[MACE-MPA-0+D3(BJ) (machine-learned potential)] LiNbIrAl intermetallic (F-43m, cubic), (110) face, d_slab = 10.8 Å: surface formation energy = 2.55 J/m2
[rVV10] Sb2SnSe5 (P1, triclinic), neutral Sb vacancy (site 1 of 2), supercell size: 32 atoms: M_tot per cell = 1 μ_B, largest single-site spin moment (m_max) = 0.211 μ_B
[r²SCAN] LaYInGa intermetallic (F-43m, cubic), (110) face, d_slab = 7.9 Å: near-Fermi-level density of states (DOS, window half-width ≈ 0.2 eV) = 1.118 states/eV per atom
[r²SCAN] BaScSi (P4/nmm), (100) surface, 4.8 Å film: mean nearest-neighbor separation = 2.865 Å, distance between the top and bottom atomic planes of the slab = 3.381 Å, minimum atomic pair distance r_min = 2.639 Å